Calculated properties

[WC] PdCoSi2 (P21/m) (remark: doubtful: it includes the strain energy of another functional's geometry): formation enthalpy = -0.59 eV atom⁻¹
[PET-OMat-S (machine-learned potential)] ellisite (AsS3Tl3): formation enthalpy = -0.32 eV atom⁻¹